Simulation summary

We ran rMS-RPBEl on a neutral Ga vacancy (V<sub>Ga</sub>) (site 5 of 8) in Ga<sub>8</sub>Te<sub>2</sub>Se<sub>3</sub>S<sub>3</sub> (P1, #1) (relative to the pure elements, supercell of 32 atoms) (remark: doubtful: it includes the strain energy of another functional's geometry) and found that its defect formation enthalpy ΔH<sub>f</sub> is 1.94 eV.
We ran PET-MAD-S 1.6 (machine-learned potential) on a neutral F vacancy (V<sub>F</sub>) (site 2 of 3) in AgFrF<sub>5</sub> (C2/m, #12) (relative to the pure elements, supercell of 28 atoms) and found that its defect formation enthalpy ΔH<sub>f</sub> is 1.28 eV.
When a neutral O vacancy (V<sub>O</sub>) in AgSr<sub>2</sub>LiO<sub>4</sub> (P4/mmm, #123) (relative to the pure elements, supercell of 32 atoms) is calculated with SevenNet-l3i5 (machine-learned potential), the defect formation enthalpy ΔH<sub>f</sub> is 1.55 eV.
We ran r2SCAN+SOC on a neutral H interstitial in PdZn8 (I4/mmm) (27-atom cell, Zn-rich) and found that its defect formation enthalpy ΔH<sub>f</sub> is 1.27 eV.
We ran HSE06 on a neutral Be vacancy (site 1 of 2) in Be2Ru (P63/mmc) (36-atom cell, Be-rich) (remark: doubtful: it includes the strain energy of another functional's geometry) and found that its defect formation enthalpy ΔH<sub>f</sub> is 2.15 eV.
We ran PBEsol on a neutral Zn vacancy (V<sub>Zn</sub>) (site 3 of 3) in Zn<sub>5</sub>Zr<sub>4</sub>Sc (P4/mmm, #123) (relative to the pure elements, supercell of 40 atoms) and found that its defect formation enthalpy ΔH<sub>f</sub> is 1.79 eV.
When a neutral Cd vacancy (site 2 of 3) in Pb3Cd3S5Se (P1) (24-atom cell, from the pure elements) is calculated with LAK (remark: doubtful: it includes the strain energy of another functional's geometry), the defect formation enthalpy ΔH<sub>f</sub> is 2.76 eV.
We ran PBEsol on a neutral C vacancy (V<sub>C</sub>) in Nb<sub>2</sub>Ta<sub>3</sub>CN<sub>4</sub> (P3m1, #156) (relative to the pure elements, supercell of 40 atoms) and found that its defect formation enthalpy ΔH<sub>f</sub> is 2.14 eV.
When a neutral H vacancy in LiHSe (Cc) (72-atom cell, from the pure elements) is calculated with PBEsol, the defect formation enthalpy ΔH<sub>f</sub> is 1.18 eV.
When neutral N at an interstitial site (N<sub>i</sub>) in ZrHf<sub>3</sub>C<sub>2</sub>Te<sub>2</sub> (P3m1, #156) (relative to the pure elements, supercell of 32 atoms) is calculated with SCAN (remark: doubtful: it includes the strain energy of another functional's geometry), the defect formation enthalpy ΔH<sub>f</sub> is 0.92 eV.
When a neutral N vacancy (site 2 of 3) in Zr3Nb2MoN6 (P-6m2) (48-atom cell, from the pure elements) is calculated with r2SCAN+SOC (remark: doubtful: it includes the strain energy of another functional's geometry), the defect formation enthalpy ΔH<sub>f</sub> is 3.26 eV.
We ran r2SCAN on a neutral Cu interstitial in Au8CuIn2 (Immm) (33-atom cell, from the pure elements) and found that its defect formation enthalpy ΔH<sub>f</sub> is 0.26 eV.
We ran PET-OMat-S+D3(BJ) (machine-learned potential) on a neutral Ca vacancy (V<sub>Ca</sub>) in cubic perovskite CaCsH<sub>3</sub> (relative to the pure elements, supercell of 40 atoms) and found that its defect formation enthalpy ΔH<sub>f</sub> is 7.34 eV.
When a neutral Cu antisite on the Ni site (Cu<sub>Ni</sub>) (5-fold site) in Ga<sub>4</sub>CuNi<sub>3</sub>Ca<sub>2</sub> (P-4m2, #115) (relative to the pure elements, supercell of 30 atoms) is calculated with r2SCAN, the defect formation enthalpy ΔH<sub>f</sub> is 0.33 eV.
We ran MACE-MPA-0 (machine-learned potential) on a neutral Sn antisite on the Cu site (Sn<sub>Cu</sub>) (next to 2 Cu, 6 Pd and 4 Sn) in SnCuPd<sub>2</sub> (Pmmm, #47) (relative to the pure elements, supercell of 32 atoms) and found that its defect formation enthalpy ΔH<sub>f</sub> is 0.33 eV.
When a neutral In vacancy in RuIn2 (P4/mmm) (24-atom cell, In-rich) is calculated with HSE06 (remark: doubtful: it includes the strain energy of another functional's geometry), the defect formation enthalpy ΔH<sub>f</sub> is 2.49 eV.
We ran HSE06 on a neutral Cu antisite on the Te site (Cu<sub>Te</sub>) in CuSc<sub>6</sub>Te<sub>2</sub> (P-62m, #189) (relative to the pure elements, supercell of 27 atoms) (remark: doubtful: it includes the strain energy of another functional's geometry) and found that its defect formation enthalpy ΔH<sub>f</sub> is 3.16 eV.
We ran PET-MAD-S 1.6 (machine-learned potential) on a neutral Bi vacancy (V<sub>Bi</sub>) in BiAuSrSe<sub>3</sub> (P2<sub>1</sub>/m, #11) (relative to the pure elements, supercell of 24 atoms) and found that its defect formation enthalpy ΔH<sub>f</sub> is 2.38 eV.
When neutral C at an interstitial site (C<sub>i</sub>) in Zr<sub>10</sub>Si<sub>7</sub> (P-31m, #162) (in the silicon-rich limit, using a cell of 34 atoms) is calculated with r2SCAN, the defect formation enthalpy ΔH<sub>f</sub> is -0.94 eV.
We ran SevenNet-0 (machine-learned potential) on a neutral Cu vacancy (V<sub>Cu</sub>) (site 3 of 3) in Sn<sub>2</sub>Cu<sub>9</sub>Mg (C2/m, #12) (relative to the pure elements, supercell of 36 atoms) and found that its defect formation enthalpy ΔH<sub>f</sub> is 0.68 eV.
We ran r2SCAN+D3(BJ) on a neutral Sc antisite on the Zr site (Sc<sub>Zr</sub>) (next to 12 Zn and 4 Zr) in Zn<sub>8</sub>Zr<sub>3</sub>Sc (P3m1, #156) (relative to the pure elements, supercell of 36 atoms) and found that its defect formation enthalpy ΔH<sub>f</sub> is -0.06 eV.
We ran PBEsol on a neutral Ni antisite on the Cu site (Ni<sub>Cu</sub>) in Al<sub>2</sub>CuNi<sub>3</sub> (P4/mmm, #123) (relative to the pure elements, supercell of 24 atoms) and found that its defect formation enthalpy ΔH<sub>f</sub> is 0.12 eV.
We ran vdW-DF2 on a neutral Al vacancy (V<sub>Al</sub>) in B2 AlY (in the aluminum-rich limit, using a cell of 32 atoms) and found that its defect formation enthalpy ΔH<sub>f</sub> is 0.99 eV.
We ran LDA on a neutral N vacancy (site 4 of 5) in Ga4Al2N5P (Cm) (36-atom cell, from the pure elements) (remark: doubtful: it includes the strain energy of another functional's geometry) and found that its defect formation enthalpy ΔH<sub>f</sub> is 4.76 eV.
We ran LDA on a neutral N interstitial in Nb2SSe3 (P-6m2) (36-atom cell, from the pure elements) (remark: doubtful: it includes the strain energy of another functional's geometry) and found that its defect formation enthalpy ΔH<sub>f</sub> is 0.03 eV.
We ran HSE06 on a neutral Ba vacancy (V<sub>Ba</sub>) (site 1 of 2) in CuAgBa<sub>2</sub> (R3m, #160) (relative to the pure elements, supercell of 28 atoms) (remark: doubtful: it includes the strain energy of another functional's geometry) and found that its defect formation enthalpy ΔH<sub>f</sub> is 1.71 eV.
We ran SevenNet-0 (machine-learned potential) on a neutral C vacancy (V<sub>C</sub>) (next to 2 Ta, 2 Ti and 2 W) in TiWTa<sub>2</sub>C<sub>4</sub> (Cmmm, #65) (relative to the pure elements, supercell of 32 atoms) and found that its defect formation enthalpy ΔH<sub>f</sub> is 0.10 eV.
We ran HSE06 on a neutral Ta vacancy in TaNbSi2P2 (P4mm) (24-atom cell, from the pure elements) (remark: doubtful: it includes the strain energy of another functional's geometry) and found that its defect formation enthalpy ΔH<sub>f</sub> is 4.89 eV.
When a neutral K vacancy (V<sub>K</sub>) in K<sub>2</sub>Te<sub>5</sub> (C2/m, #12) (in the potassium-rich limit, using a cell of 28 atoms) is calculated with LDA (remark: doubtful: it includes the strain energy of another functional's geometry), the defect formation enthalpy ΔH<sub>f</sub> is 2.64 eV.
We ran HSE06 on a neutral Zr vacancy (V<sub>Zr</sub>) (next to 4 Au, 4 In and 4 Zr) in InAu<sub>2</sub>Zr<sub>3</sub> (P4/mmm, #123) (relative to the pure elements, supercell of 24 atoms) (remark: doubtful: it includes the strain energy of another functional's geometry) and found that its defect formation enthalpy ΔH<sub>f</sub> is 2.03 eV.
We ran WC on neutral H at an interstitial site (H<sub>i</sub>) in Al<sub>2</sub>Ga<sub>4</sub>PAs<sub>5</sub> (P1, #1) (relative to the pure elements, supercell of 24 atoms) (remark: doubtful: it includes the strain energy of another functional's geometry) and found that its defect formation enthalpy ΔH<sub>f</sub> is 1.60 eV.
We ran r2SCAN+SOC on a neutral Al antisite on the Nb site (Al<sub>Nb</sub>) in Al<sub>9</sub>NbTi<sub>2</sub> (I4/mmm, #139) (relative to the pure elements, supercell of 48 atoms) (remark: doubtful: it includes the strain energy of another functional's geometry) and found that its defect formation enthalpy ΔH<sub>f</sub> is 2.57 eV.